Calculated properties

| Crystal | Symmetry | Case | Theory | Remark | Result |
|---|---|---|---|---|---|
| Ba2In7Sn | P-4m2 | -1.5% uniaxial strain along [110], other dimensions held | r2SCAN | - | mean nearest-neighbour distance 3.074 Å; shortest Sn–X distance (X in the first shell) 2.965 Å; longest Sn bond length in the first coordination shell 2.965 Å |
| ZrScAg8 | C2/m | - | r2SCAN | without LO-TO splitting | maximum zone-center phonon frequency (no LO-TO splitting) 242 cm⁻¹ |